Calculated properties

aqueous [Fe(NO3)(H2O)5]⁺, octahedral, quintet, ligand bound by 1 O; ligand, in any protonation state: nitrate
functional: ωB97M-V/SMD//B3LYP-D4 with no outer waters
Wiberg bond order from Fe to the ligand's O: 0.16
lowest Wiberg bond order from Fe to water: 0.15
highest Wiberg bond order from Fe to water: 0.17